First-principles data

bare tungsten(110), reaction [C4H7O]* + Mo(cht)(CO)3 → [C4H7O]Mo(cht)(CO)2* + CO (Mo(cht)(CO)3 = tricarbonyl(cycloheptatriene)molybdenum) at a full inhibitor layer of butanal (bound by butanal → C4H7O* + ½ H2; 4.0 per nm²), less one molecule per cell,, A = 1.48 nm² per cell
functional: r2SCAN+rVV10
remark: a spectator ligand has slipped on or left its metal; an unconfirmed saddle
Bader net atomic charge of the reacting O at the saddle point: -1.16 e
Bader net atomic charge of the reacting Mo at the saddle point: 1.38 e
Bader net atomic charge of the reacting C at the saddle point: 1.13 e

α-cristobalite SiO₂(101) with 4.9 Q³ silanols per nm², reaction O-H* + Ru(PhEt)(Et-chd) → O-Ru(Et-chd)(PhEt·H)* (Ru(PhEt)(Et-chd) = (1-ethyl-1,4-cyclohexadiene)(ethylbenzene)ruthenium), A = 1.63 nm² per cell
functional: r2SCAN+rVV10
remark: not checked against measurements
E(adsorbed products) − E(separated reactants), with the surface annealed: -0.33 eV

bare ruthenium(0001), reaction Hf(NMe2)4 → Hf(NMe2)3* + NMe2* (Hf(NMe2)4 = tetrakis(dimethylamido)hafnium) at a full inhibitor layer of butyltrihydroxysilane (bound by Si(nBu)(OH)3 → SiC4H11O3* + ½ H2; 5.1 per nm²), less one molecule per cell,, in-plane cell area 1.57 nm², pressure of the gas 10 Pa
functional: transition-state theory on optB88-vdW//r2SCAN+rVV10
remark: not checked against measurements; from a constrained structure, not a true saddle; the final products' energy is unknown; the reference layer relaxed to a lower form; with estimated vibrations
log10 of the net rate per site in s⁻¹ at 150 °C, ignoring competing reactions: -47.4
log10 of the net rate per site in s⁻¹ at 250 °C, ignoring competing reactions: -39.6
log10 of the net rate per site in s⁻¹ at 350 °C, ignoring competing reactions: -34.3

hydroxylated monoclinic HfO₂(1̄11) slab with a terminal OH density of 2.3 nm⁻² and a bridging OH density of 2.3 nm⁻², reaction Hf(NMe2)4 → Hf(NMe2)3* + NMe2* (Hf(NMe2)4 = tetrakis(dimethylamido)hafnium) at a full inhibitor layer of aniline (bound by aniline + OH* → C6H6N* + H2O; 4.6 per nm²), in-plane cell area 1.31 nm², pressure of the gas 10 Pa
functional: transition-state theory on HSE06-D3(BJ)//r2SCAN+rVV10
remark: not checked against measurements; from a constrained structure, not a true saddle; the final products' energy is unknown; the inhibitors move aside, over an unknown barrier; with estimated vibrations
log10 of the net rate per site in s⁻¹ at 150 °C, ignoring competing reactions: -149.5
log10 of the net rate per site in s⁻¹ at 250 °C, ignoring competing reactions: -122.6
log10 of the net rate per site in s⁻¹ at 350 °C, ignoring competing reactions: -104.3